{"formula": "Al(C2H5)3* + ZrCl4* → Al(C2H5)3Cl* + ZrCl3* on the Al-terminated (110) surface of D0₂₃ ZrAl3", "xc": "rev-vdW-DF2", "remark": "this method missed its lab check; further bonds break past the saddle", "transition-state energy relative to the separately adsorbed reactants [eV]": 1.46}